Calculated properties

When a Ga atom (bonded to 4 O; 3.20 Å from the defect) at an O vacancy holding one H (charge -1; as H on metal; the missing O was bonded to 2 In and 1 Ga; nearest metals Ga at 1.5 Å, In at 1.8 Å, In at 2.3 Å, Ga at 3.0 Å and Ga at 3.3 Å) in amorphous In-Ga-O with In:Ga = 1:1 is calculated with DFT (r2SCAN) (remark: not checked against measurements; a learned potential made the glass; it may ionize in a larger cell; metals trap two of the electrons, and in HSE06 such forms are almost never as stable as charge +1; without the cell's charged background, about 0.2 eV higher per unit of positive charge; with the core hole its sign may differ), the ΔE_B(Ga 1s, initial state) with respect to the pristine-film Ga average is 0.08 eV and the initial-state chemical shift of the Ga 1s XPS binding energy from the same atom's defect-free value is 0.18 eV.
We ran a mean-field microkinetic model on r2SCAN+rVV10//rev-vdW-DF2 (worse than guessing on published processes) on thermal ALD of Ti5Si3 on Si/Ti-terminated Ti5Si3(0001) from Ti(CH3)2Cp2, then SiH3CH3 (doses: 10 Pa for 2 s then 100 Pa for 10 s, with 5 s purges) (remark: this model missed its lab check; the model has no sink for the precursor's carbon, so any that stays limits growth; saturation is unsure, as dense layers rebuild the surface; no growth of Ti5Si3, with solid SiC favoured; that may be false, as this functional puts deposition too far uphill) and found that its net Si loading per cycle at T = 300 °C is 0.00 atoms/nm², its net Ti loading per cycle at T = 300 °C is 0.00 atoms/nm², its net Si loading per cycle at T = 400 °C is 0.00 atoms/nm² and its net Ti loading per cycle at T = 400 °C is 0.00 atoms/nm².
We ran hybrid DFT (HSE06) on In_Ge–F_i in alpha-germanium (lowest-energy structure taken separately for each charge) and found that its ΔE_f (q = 0) at a hydrostatic volume change ΔV/V_0 = -1.5% is 179 meV, its ΔE_f (q = 0) at a hydrostatic volume change ΔV/V_0 = +1.5% is -176 meV, its strain-induced change in formation energy of the defect in charge state 0, most favourable orientation, (001) biaxial strain of -2% is 295 meV and its change in defect formation energy at -1% strain under uniaxial stress along [110] for charge state 0, most favorable orientation is 51 meV.
We ran harmonic transition-state theory on RPBE//rev-vdW-DF2 on the elementary step Ta(NH3)Br5(ad) → TaBr5(ad) + NH3(ad) on ε-TaN(10-11) terminated by N atoms (remark: the path may rise further; only an estimate, as no saddle converged; a reactant or product has no intact minimum; further bonds break past the saddle) and found that its log10 k_fwd (s⁻¹) at 200 °C is 13.0, its log10 k_fwd (s⁻¹) at 300 °C is 13.1 and its log10 k_fwd (s⁻¹) at 400 °C is 13.1.
We ran CCSD(T)//PBE0-D3(BJ) on the gas-phase reaction Fe(C6H6)(cod) → Fe(C6H6) + cod (cod: 1,5-cyclooctadiene) (remark: not checked against measurements; the program warned about an electronic state) and found that its enthalpy of bond dissociation at 298 K is 274.2 kJ mol⁻¹.
We ran ωB97M-V//ωB97X-D3(BJ) on the gas-phase ligand exchange TaH3Cp2 + AlH3 → TaH4Cp + AlH2Cp and found that its Eckart tunnelling factor κ at 100 °C for the highest TS is 1, its Eckart tunnelling factor κ at 200 °C for the highest TS is 1, its Eckart tunnelling factor κ at 300 °C for the highest TS is 1 and its Eckart tunnelling factor κ at 400 °C for the highest TS is 1.
We ran r2SCAN on HSE06 geometries on Al_Hf–Ta_Hf in hafnium(IV) oxide (space group Pca21) (charge -1, spin 1/2, about C1 symmetry, nucleus: O with 1 Ta at 2.11 Å and 3 Hf at 2.12 to 2.26 Å, 2.11 Å from the atom with the most spin) (remark: the electron may be partly the host's own) and found that its atomic spin population (Voronoi partitioning) is 0.041 electrons.
When Ag migration by the interstitial mechanism in Hf (space group P63/mmc) is calculated with DFT (r2SCAN), the magnetic moment of Ag in the lowest-energy state is 0 μ_B, the defect relaxation volume in the ground state is 22.9 Å3 and the minimum Ag-Hf distance in the ground state is 2.49 angstrom.
We ran LAK on r2SCAN+rVV10 geometries on rhenium-doped 2H-MoSe2 (P63/mmc) at a doping level of 6.7×10²⁰ atoms/cm³ (4.17% Mo-site substitution) (bulk layered compound, periodic impurities in the neutral charge state, lattice vectors from r2SCAN+rVV10 before doping, SOC off) (remark: the same calculation in HSE06 missed its lab check; the sampled k-points may miss some valleys) and found that its electron optical effective mass (undoped host, same electron concentration, jellium background) is 0.679 m_e and its unscreened free-carrier plasma energy of the undoped crystal with as many electrons and a uniform neutralising background is 1.17 eV.
We ran hybrid DFT (HSE06) on interstitial O near the interface of SiO2 on 4H-SiC(11-20) (0.4 Å into the amorphous SiO2 from interface 2, bonded to 1 C + 2 Si at charge 0, bonded to 2 Si at charge -2) (remark: one site in one model; its rebonding leaves an atom further out short of a bond; its depth differs with its charge) and found that its total spin magnetisation in charge state -1 is 1 μ_B, its closest-neighbor bond length of the O atom, to Si, charge state -1 is 1.621 angstrom, its q_IAO(O), charge state -1 is -0.94 e and its maximum Hirshfeld spin moment on a single atom (C), charge state -1 is 0.56 μ_B.
When an O atom (bonded to 3 In and 1 Zn; 2.87 Å from the defect) at an O vacancy (charge +2; the missing O was bonded to 2 In and 1 Ga; nearest metals Ga at 2.1 Å, In at 2.4 Å, In at 2.4 Å, Zn at 2.9 Å and In at 3.5 Å) in In-Ga-Zn oxide (amorphous, 10:1:1 metal atomic ratio) is calculated with DFT (r2SCAN) (remark: not checked against measurements; a learned potential made the glass; without the cell's charged background, about 0.2 eV higher per unit of positive charge; with the core hole its sign may differ), the ΔE_B(O 1s, initial state) with respect to the pristine-film O average is 0.42 eV and the initial-state chemical shift of the O 1s XPS binding energy from the same atom's defect-free value is 0.17 eV.
When an O atom (bonded to 1 In, 1 Ga and 1 Zn; 3.24 Å from the defect) at an O vacancy with one H 2.7 Å away (charge -1; as H on metal; the missing O was bonded to 1 In, 1 Ga and 1 Zn; the metals nearest to the vacant site are Zn at 1.8 Å, In at 1.8 Å, In at 2.8 Å, In at 2.9 Å and Ga at 3.1 Å) in In-Ga-Zn oxide (amorphous, 4:2:3 metal atomic ratio) is calculated with DFT (r2SCAN) (remark: not checked against measurements; a learned potential made the glass; metals trap two of the electrons, and in HSE06 such forms are almost never as stable as charge +1; without the cell's charged background, about 0.2 eV higher per unit of positive charge; with the core hole its sign may differ), the ΔE_B(O 1s, initial state) with respect to the pristine-film O average is 0.02 eV and the initial-state chemical shift of the O 1s XPS binding energy from the same atom's defect-free value is 0.30 eV.
We ran BEEF-vdW on rev-vdW-DF2 geometries on an ordered monolayer of the sulfonic acid C12H26O3S (R-SO3H → RSO3* + H*, R = dodecyl, H* on a surface anion) on bare (010) facet of the β polymorph of Ga2O3 (4.37 molecules/nm², 3 per cell) (remark: this kind of calculation missed its lab check; such changes were mostly too negative) and found that its ΔΦ (vacuum level shift, no band bending) is -1.17 eV.
When Y- and P-codoped o-HfO2 (Pca2₁), Y at 3.12% and P at 3.12% of the cation sublattice (zero external stress, one Hf30YPO64 SQS supercell, one domain, index 1 for the long axis and 3 for the polar axis, pointing along P relative to fluorite) is calculated with DFT (r2SCAN) (remark: not checked against measurements), the C11 is 336 GPa, the C22 is 376 GPa, the C33 is 374 GPa, the C23 is 133 GPa, the C13 is 106 GPa and the C12 is 129 GPa.
When O_P–Si_Ga in zincblende gallium monophosphide (charge -1, spin 1/2, about C1 symmetry, nucleus: Si with 1 O at 1.60 Å and 3 P at 2.26 to 2.36 Å, part of the defect, 3.74 Å from the atom with the most spin) is calculated with hybrid DFT (HSE06) (remark: this charge is never the stable one; rough, as it's sensitive to the k-mesh; the isotropic part lacks core polarization), the smallest-magnitude principal value of the ²⁹Si hyperfine tensor is -3.91 MHz, the ²⁹Si A-tensor principal component of second-largest magnitude is -4.21 MHz and the ²⁹Si principal hyperfine coupling constant of largest magnitude is -4.65 MHz.
We ran DFT-PBEsol on the band of the bend of OH bonded to three Mo (mixed with the Mo-O stretch of OH bonded to three Mo; the lower in wavenumber of 2 such; one mode per cell) at the reacting site after the step H2O → OH* + H* (H2O dissociates at a bond to H) on (2×1)-O on Mo(110), 0.5 ML, threefold hollow adsorption (A_cell = 1.1 nm²) (remark: such values missed their lab check in r2SCAN+rVV10; the product may have lower forms) and found that its harmonic frequency ω is 587 cm⁻¹.